Calculated properties

| Compound | System | Method | Remark | IR intensity per cell with the field normal to the surface [km/mol] |
|---|---|---|---|---|
| bare Ru(0001) | band of the symmetric C-H stretch of CH2 bonded to C and three Ru (one mode per cell) at the reacting site after the step ZnEt* → Zn* + Et* (earlier: ZnEt2 dissociates at its bond to Et), 1.0 nm² cell | PBEsol | not checked against measurements; the product may have lower forms | 1.0 |